Relaxed structures from a DFT study of Rh on Si's site at the perfect screw dislocation in Si (Fd-3m)

They can include metastable forms and reference structures, such as a clean host or a free molecule. Learned potentials proposed many of the starting structures, and made any amorphous part.

The defect in the dipole's cell (RhSi575, charge -1), relaxed in r2SCAN:
576
Lattice="20.3435 -18.8596 1.9249 19.8426 18.8596 -1.9245 0 0 15.3992" pbc="T T T"
Si 28.895 9.81 -0.941
Si 13.283 8.969 -0.694
Si 26.66 9.068 -0.721
Si 13.279 6.613 -0.627
Si 15.502 9.777 -0.555
Si 24.412 13.009 -0.57
Si 17.765 5.877 -0.459
Si 24.447 5.924 -0.518
Si 19.974 9.039 -0.491
Si 22.196 9.844 -0.529
Si 15.5 12.136 -0.529
Si 22.188 12.203 -0.483
Si 19.984 6.682 -0.444
Si 17.72 12.936 -0.45
Si 17.796 3.522 -0.317
Si 17.697 15.291 -0.325
Si 19.909 16.106 -0.298
Si 19.846 18.458 -0.056
Si 15.737 0.363 -0.027
Si 39.055 0.385 -0.002
Si 13.572 -0.454 0.05
Si 5.594 0.442 0.079
Si 28.823 0.525 0.307
Si 34.296 3.334 0.335
Si 24.651 -3.506 0.396
Si 13.505 -2.813 0.361
Si 5.482 2.787 0.356
Si 26.873 -2.696 0.537
Si 11.32 -3.704 0.646
Si 7.715 3.51 0.606
Si 11.307 -6.024 0.724
Rh 32.198 2.422 0.702
Si 7.709 5.885 0.701
Si 29.145 -6.662 0.834
Si 30.029 6.663 0.884
Si 30.021 9.022 0.934
Si 9.924 6.656 1.047
Si 9.925 9.021 0.967
Si 9.056 -6.69 1.05
Si 31.359 -5.886 1.173
Si 27.773 6.002 1.194
Si 12.16 9.769 1.185
Si 25.549 9.848 1.25
Si 31.346 -3.506 1.258
Si 27.775 3.682 1.287
Si 14.41 5.846 1.345
Si 25.546 12.213 1.305
Si 6.763 -2.664 1.38
Si 12.206 2.678 1.35
Si 16.633 6.647 1.44
Si 23.329 6.705 1.415
Si 16.625 9.005 1.385
Si 23.321 9.063 1.379
Si 18.847 9.807 1.432
Si 14.371 12.943 1.37
Si 4.544 -3.487 1.5
Si 33.555 -2.724 1.489
Si 14.427 3.487 1.493
Si 21.109 5.902 1.488
Si 18.837 12.163 1.47
Si 21.056 12.968 1.464
Si 10.287 -0.55 1.603
Si 18.923 2.735 1.641
Si 25.585 2.795 1.55
Si 21.136 3.545 1.622
Si 21.027 15.322 1.598
Si 33.451 -0.343 1.742
Si 25.517 0.434 1.846
Si 23.349 -0.382 1.922
Si 2.193 0.416 1.901
Si 12.406 0.354 1.884
Si 18.993 0.384 1.906
Si 35.697 0.368 1.894
Si 16.786 -0.432 1.956
Si 6.676 -0.338 2.026
Si 19.138 -16.123 2.172
Si 21.353 -15.309 2.198
Si 21.28 -3.545 2.209
Si 16.833 -2.786 2.187
Si 35.569 2.711 2.211
Si 21.339 -12.954 2.33
Si 19.081 -6.715 2.339
Si 21.301 -5.902 2.348
Si 14.621 -3.592 2.291
Si 23.492 -2.726 2.255
Si 4.353 3.574 2.282
Si 16.828 -12.27 2.373
Si 23.559 -12.15 2.406
Si 16.852 -9.898 2.425
Si 23.562 -9.792 2.439
Si 19.077 -9.077 2.381
Si 14.631 -5.947 2.422
Si 14.597 -13.127 2.47
Si 25.79 -6.627 2.512
Si 10.155 -2.774 2.513
Si 12.412 -9.095 2.63
Si 25.782 -8.983 2.576
Si 12.417 -6.747 2.635
Si 28.042 -3.489 2.581
Si 31.122 3.589 2.564
Si 28.027 -5.858 2.699
Si 8.813 2.869 2.653
Si 28.811 0.602 2.831
Si 31.108 5.903 2.793
Si 8.711 0.562 2.929
Si 28.894 9.829 2.917
Si 7.936 -5.868 3.041
Si 11.059 5.852 3.041
Si 32.505 -6.737 3.096
Si 7.947 -3.498 3.155
Si 30.249 -2.756 3.211
Si 28.923 2.913 3.152
Si 11.062 3.485 3.182
Si 13.284 6.638 3.228
Si 26.665 6.718 3.175
Si 13.277 9.002 3.159
Si 26.663 9.074 3.158
Si 24.443 5.931 3.34
Si 15.501 9.792 3.288
Si 22.194 9.837 3.317
Si 15.49 12.153 3.309
Si 24.41 12.998 3.268
Si 34.694 -3.55 3.404
Si 17.76 5.868 3.387
Si 19.98 6.675 3.401
Si 19.972 9.032 3.355
Si 22.188 12.194 3.362
Si 17.714 12.944 3.399
Si 36.918 -2.777 3.535
Si 3.394 -2.718 3.481
Si 15.568 2.698 3.475
Si 17.786 3.511 3.527
Si 24.463 3.576 3.47
Si 17.688 15.3 3.524
Si 22.252 2.767 3.571
Si 19.902 16.109 3.554
Si 26.781 -0.326 3.725
Si 3.241 -0.377 3.815
Si 36.87 -0.425 3.764
Si 15.609 0.355 3.831
Si 22.298 0.416 3.834
Si 32.484 0.422 3.825
Si 39.076 0.386 3.822
Si 19.83 18.46 3.816
Si 13.383 -0.46 3.932
Si 20.108 -0.403 3.86
Si 5.406 0.436 3.896
Si 22.485 -16.094 4.095
Si 17.972 -15.35 4.112
Si 17.954 -3.573 4.126
Si 20.165 -2.756 4.104
Si 30.388 -0.533 4.125
Si 24.64 -3.485 4.243
Si 13.492 -2.805 4.21
Si 5.47 2.795 4.205
Si 34.485 3.484 4.238
Si 17.988 -12.997 4.27
Si 24.683 -12.932 4.332
Si 20.211 -12.187 4.262
Si 20.212 -9.829 4.306
Si 22.436 -9.021 4.348
Si 15.754 -6.733 4.333
Si 22.436 -6.661 4.298
Si 17.971 -5.928 4.257
Si 13.511 -12.257 4.44
Si 15.749 -9.091 4.365
Si 24.659 -5.849 4.392
Si 26.859 -2.657 4.36
Si 32.241 2.739 4.394
Si 26.906 -12.15 4.504
Si 13.534 -9.903 4.506
Si 26.909 -9.794 4.516
Si 11.259 -3.528 4.46
Si 7.655 3.685 4.492
Si 11.266 -5.903 4.56
Si 7.668 6.004 4.566
Si 29.147 -6.681 4.688
Si 29.138 -9.04 4.762
Si 29.995 6.706 4.751
Si 9.928 9.027 4.818
Si 30.007 9.052 4.806
Si 9.05 -6.668 4.909
Si 9.921 6.668 4.892
Si 31.398 -6.012 5.008
Si 31.411 -3.691 5.076
Si 27.793 5.898 5.067
Si 12.158 9.78 5.061
Si 25.532 9.874 5.1
Si 6.774 -2.696 5.199
Si 12.217 2.649 5.228
Si 27.794 3.521 5.167
Si 14.41 5.833 5.192
Si 16.627 9.001 5.227
Si 23.314 9.067 5.231
Si 25.53 12.227 5.161
Si 14.38 12.921 5.235
Si 4.552 -3.504 5.336
Si 33.593 -2.788 5.348
Si 14.437 3.47 5.347
Si 21.1 5.907 5.338
Si 16.634 6.641 5.286
Si 23.318 6.709 5.268
Si 18.851 9.804 5.278
Si 18.843 12.162 5.312
Si 21.064 12.97 5.309
Si 25.572 2.792 5.408
Si 21.04 15.328 5.44
Si 8.692 0.531 5.45
Si 18.912 2.737 5.489
Si 21.124 3.551 5.471
Si 33.655 -0.425 5.645
Si 6.573 -0.372 5.729
Si 18.973 0.384 5.732
Si 25.689 0.446 5.667
Si 35.826 0.367 5.748
Si 16.783 -0.435 5.759
Si 23.466 -0.372 5.766
Si 2.195 0.414 5.798
Si 12.304 0.323 5.878
Si 19.13 -16.124 5.999
Si 21.351 -15.317 6.034
Si 16.827 -2.786 6.027
Si 14.617 -3.596 6.136
Si 21.291 -3.531 6.063
Si 23.506 -2.716 6.114
Si 35.66 2.707 6.085
Si 4.348 3.573 6.133
Si 21.343 -12.961 6.175
Si 16.87 -12.217 6.223
Si 19.093 -9.054 6.232
Si 19.091 -6.697 6.192
Si 21.311 -5.888 6.2
Si 14.648 -13.019 6.324
Si 23.564 -12.157 6.254
Si 16.872 -9.86 6.276
Si 23.561 -9.8 6.286
Si 14.632 -5.951 6.262
Si 25.788 -9.016 6.418
Si 12.409 -6.734 6.437
Si 25.785 -6.653 6.355
Si 28.01 -3.497 6.401
Si 8.821 2.754 6.359
Si 12.404 -9.09 6.452
Si 28.01 -5.864 6.54
Si 10.165 -2.883 6.507
Si 31.117 3.491 6.466
Si 30.364 -0.567 6.645
Si 31.126 5.86 6.587
Si 10.269 -0.577 6.782
Si 28.883 9.838 6.778
Si 7.918 -5.862 6.903
Si 30.258 -2.876 6.919
Si 11.041 5.846 6.884
Si 32.502 -6.724 6.993
Si 7.916 -3.497 7.036
Si 11.03 3.478 7.004
Si 26.647 6.733 6.986
Si 13.283 8.966 7.003
Si 26.652 9.082 6.986
Si 28.911 2.773 7.106
Si 13.279 6.61 7.071
Si 15.506 9.767 7.136
Si 24.412 13.009 7.132
Si 17.765 5.879 7.241
Si 24.436 5.93 7.187
Si 19.974 9.039 7.209
Si 22.197 9.844 7.172
Si 15.507 12.122 7.157
Si 22.188 12.203 7.217
Si 17.724 12.931 7.246
Si 34.706 -3.583 7.272
Si 3.415 -2.721 7.321
Si 15.587 2.707 7.336
Si 24.448 3.574 7.324
Si 19.986 6.683 7.257
Si 36.919 -2.782 7.396
Si 22.239 2.768 7.417
Si 17.798 3.524 7.386
Si 17.705 15.286 7.369
Si 19.915 16.103 7.398
Si 32.402 0.334 7.534
Si 22.291 0.414 7.641
Si 19.857 18.455 7.638
Si 3.374 -0.376 7.671
Si 20.085 -0.403 7.689
Si 26.669 -0.367 7.711
Si 36.873 -0.432 7.66
Si 15.739 0.364 7.673
Si 39.062 0.385 7.695
Si 13.574 -0.452 7.75
Si 5.598 0.44 7.777
Si 22.476 -16.091 7.948
Si 18.028 -15.341 7.972
Si 17.944 -3.566 7.974
Si 20.156 -2.754 7.951
Si 28.788 0.541 7.984
Si 18.006 -12.987 8.119
Si 20.224 -12.182 8.109
Si 22.437 -6.664 8.147
Si 17.965 -5.923 8.107
Si 24.646 -3.504 8.094
Si 13.507 -2.812 8.061
Si 5.48 2.785 8.052
Si 34.523 3.467 8.079
Si 24.684 -12.931 8.19
Si 20.219 -9.826 8.154
Si 15.749 -9.085 8.217
Si 22.44 -9.021 8.196
Si 15.746 -6.727 8.185
Si 24.659 -5.863 8.239
Si 26.867 -2.694 8.235
Si 32.304 2.649 8.23
Si 13.519 -12.232 8.294
Si 11.321 -3.701 8.347
Si 7.713 3.508 8.304
Si 26.9 -12.13 8.401
Si 13.521 -9.868 8.356
Si 26.905 -9.779 8.393
Si 11.307 -6.02 8.425
Si 7.707 5.883 8.4
Si 29.143 -6.67 8.532
Si 29.141 -9.035 8.613
Si 30.017 6.67 8.581
Si 30.021 9.029 8.643
Si 9.922 6.652 8.747
Si 9.923 9.015 8.666
Si 9.051 -6.67 8.763
Si 31.359 -5.901 8.872
Si 27.764 6.007 8.894
Si 12.159 9.759 8.884
Si 31.354 -3.527 8.961
Si 27.758 3.688 8.98
Si 14.41 5.846 9.045
Si 25.547 9.851 8.959
Si 25.544 12.216 9.011
Si 6.764 -2.666 9.082
Si 12.205 2.678 9.05
Si 16.633 6.648 9.14
Si 23.328 6.707 9.124
Si 16.624 9.005 9.086
Si 23.319 9.065 9.084
Si 18.847 9.806 9.132
Si 14.387 12.893 9.067
Si 4.543 -3.487 9.2
Si 33.587 -2.803 9.201
Si 14.427 3.487 9.194
Si 21.108 5.903 9.193
Si 18.837 12.162 9.17
Si 21.056 12.968 9.164
Si 10.287 -0.549 9.304
Si 18.924 2.737 9.348
Si 25.574 2.797 9.251
Si 21.139 3.547 9.334
Si 21.027 15.322 9.299
Si 33.479 -0.458 9.473
Si 25.507 0.436 9.549
Si 23.342 -0.381 9.623
Si 2.201 0.416 9.597
Si 12.407 0.354 9.584
Si 18.994 0.386 9.609
Si 35.705 0.356 9.588
Si 16.787 -0.431 9.657
Si 6.676 -0.34 9.726
Si 19.154 -16.122 9.865
Si 21.364 -15.308 9.892
Si 21.281 -3.54 9.909
Si 16.834 -2.785 9.887
Si 35.661 2.699 9.946
Si 21.343 -12.952 10.028
Si 19.088 -6.703 10.038
Si 21.306 -5.895 10.048
Si 14.622 -3.591 9.992
Si 23.492 -2.724 9.955
Si 4.356 3.574 9.98
Si 16.877 -12.224 10.072
Si 23.561 -12.149 10.104
Si 16.873 -9.866 10.124
Si 23.563 -9.791 10.138
Si 19.094 -9.06 10.08
Si 14.632 -5.946 10.122
Si 14.654 -13.029 10.167
Si 25.79 -6.629 10.211
Si 10.155 -2.773 10.215
Si 12.414 -9.093 10.332
Si 25.782 -8.984 10.275
Si 12.417 -6.745 10.336
Si 28.041 -3.495 10.276
Si 31.171 3.469 10.285
Si 28.026 -5.863 10.396
Si 8.81 2.868 10.352
Si 31.157 5.835 10.425
Si 28.811 0.562 10.503
Si 8.71 0.562 10.63
Si 28.902 9.813 10.63
Si 11.057 5.851 10.741
Si 32.507 -6.751 10.796
Si 7.934 -5.863 10.754
Si 28.925 2.865 10.812
Si 7.946 -3.494 10.863
Si 30.251 -2.772 10.906
Si 11.06 3.484 10.881
Si 13.283 6.637 10.929
Si 26.675 6.71 10.886
Si 13.276 8.999 10.862
Si 26.667 9.068 10.862
Si 24.45 5.929 11.047
Si 15.502 9.785 10.996
Si 22.192 9.838 11.021
Si 15.494 12.143 11.022
Si 24.407 13 10.972
Si 34.728 -3.621 11.1
Si 17.758 5.87 11.09
Si 19.978 6.677 11.104
Si 19.97 9.034 11.057
Si 22.185 12.196 11.065
Si 17.715 12.941 11.102
Si 36.931 -2.791 11.231
Si 3.394 -2.719 11.181
Si 15.567 2.698 11.177
Si 17.784 3.513 11.231
Si 24.488 3.574 11.188
Si 17.69 15.297 11.229
Si 22.269 2.768 11.281
Si 19.902 16.108 11.257
Si 26.779 -0.338 11.417
Si 3.241 -0.378 11.516
Si 36.891 -0.437 11.456
Si 15.609 0.355 11.532
Si 22.302 0.416 11.54
Si 32.515 0.352 11.517
Si 39.092 0.381 11.515
Si 19.83 18.458 11.52
Si 13.383 -0.461 11.632
Si 20.11 -0.401 11.563
Si 5.406 0.436 11.597
Si 22.489 -16.095 11.794
Si 18.032 -15.35 11.826
Si 17.955 -3.571 11.827
Si 20.166 -2.754 11.806
Si 30.392 -0.551 11.813
Si 24.641 -3.487 11.941
Si 13.492 -2.806 11.911
Si 5.468 2.795 11.907
Si 34.533 3.469 11.935
Si 18.003 -12.993 11.975
Si 24.682 -12.932 12.033
Si 20.222 -12.183 11.965
Si 20.218 -9.825 12.007
Si 22.441 -9.019 12.049
Si 15.755 -6.731 12.034
Si 22.439 -6.659 11.998
Si 17.973 -5.926 11.958
Si 13.541 -12.25 12.145
Si 15.756 -9.088 12.067
Si 24.661 -5.85 12.092
Si 26.861 -2.665 12.057
Si 32.318 2.672 12.118
Si 26.905 -12.152 12.204
Si 13.538 -9.896 12.208
Si 26.907 -9.797 12.216
Si 11.259 -3.529 12.161
Si 7.654 3.685 12.193
Si 11.267 -5.905 12.261
Si 7.667 6.004 12.267
Si 29.144 -6.688 12.386
Si 30.049 6.607 12.442
Si 29.136 -9.046 12.462
Si 9.928 9.027 12.519
Si 30.032 8.984 12.493
Si 9.054 -6.678 12.617
Si 9.92 6.669 12.593
Si 31.396 -6.026 12.706
Si 31.41 -3.709 12.771
Si 27.823 5.871 12.763
Si 12.157 9.781 12.764
Si 25.534 9.871 12.801
Si 6.771 -2.693 12.903
Si 12.214 2.649 12.927
Si 27.887 3.497 12.89
Si 14.409 5.833 12.893
Si 16.625 9.002 12.935
Si 23.315 9.065 12.932
Si 25.531 12.225 12.86
Si 14.377 12.925 12.946
Si 4.549 -3.502 13.039
Si 33.615 -2.869 13.019
Si 14.434 3.47 13.047
Si 21.102 5.906 13.038
Si 16.631 6.643 12.991
Si 23.321 6.708 12.97
Si 18.848 9.806 12.981
Si 18.841 12.164 13.017
Si 21.061 12.972 13.012
Si 25.634 2.784 13.116
Si 21.037 15.329 13.145
Si 8.691 0.532 13.152
Si 18.914 2.736 13.189
Si 21.128 3.55 13.173
Si 33.711 -0.538 13.291
Si 6.571 -0.369 13.432
Si 18.973 0.384 13.434
Si 25.711 0.438 13.374
Si 35.842 0.354 13.428
Si 16.783 -0.436 13.46
Si 23.48 -0.372 13.468
Si 2.194 0.414 13.5
Si 12.303 0.323 13.578
Si 19.156 -16.13 13.718
Si 21.368 -15.318 13.742
Si 16.826 -2.787 13.728
Si 14.616 -3.599 13.837
Si 21.295 -3.53 13.764
Si 23.512 -2.716 13.815
Si 35.641 2.687 13.817
Si 4.351 3.573 13.838
Si 21.345 -12.962 13.88
Si 16.876 -12.221 13.926
Si 19.095 -9.055 13.933
Si 19.093 -6.698 13.892
Si 21.313 -5.888 13.9
Si 14.659 -13.031 14.032
Si 23.565 -12.156 13.956
Si 16.875 -9.862 13.978
Si 23.562 -9.799 13.988
Si 14.631 -5.954 13.964
Si 25.79 -9.014 14.119
Si 12.408 -6.74 14.138
Si 25.788 -6.651 14.055
Si 28.017 -3.492 14.098
Si 8.82 2.755 14.06
Si 12.409 -9.098 14.155
Si 28.014 -5.861 14.239
Si 10.165 -2.884 14.207
Si 30.403 -0.555 14.326
Si 31.31 3.378 14.287
Si 31.17 5.779 14.315
Si 10.268 -0.578 14.481
Si 7.919 -5.863 14.602
Si 30.268 -2.863 14.608
Si 11.041 5.847 14.584
Si 32.5 -6.723 14.697
Si 7.916 -3.497 14.735
Si 11.029 3.479 14.704
Si 26.664 6.719 14.68
Si 29.01 2.755 14.869
Si 34.698 -3.576 14.988
Si 3.412 -2.719 15.024
Si 15.584 2.706 15.034
Si 24.471 3.568 15.016
Si 36.915 -2.78 15.099
Si 32.5 0.374 15.06
Si 22.254 2.765 15.111
Si 22.297 0.412 15.34
Si 3.369 -0.375 15.375
Si 20.089 -0.404 15.387
Si 26.698 -0.37 15.417
Si 36.865 -0.431 15.36
Si 22.48 -16.092 15.658
Si 18.015 -15.356 15.675
Si 17.945 -3.568 15.674
Si 20.157 -2.755 15.651
Si 17.995 -13.002 15.827
Si 20.215 -12.189 15.813
Si 22.436 -6.667 15.848
Si 17.964 -5.925 15.807
Si 24.685 -12.93 15.893
Si 20.215 -9.833 15.857
Si 15.749 -9.089 15.919
Si 22.437 -9.024 15.897
Si 15.746 -6.731 15.887
Si 24.659 -5.864 15.94
Si 13.529 -12.24 16.004
Si 26.901 -12.128 16.102
Si 13.524 -9.875 16.058
Si 26.907 -9.776 16.094
Si 29.143 -9.028 16.313
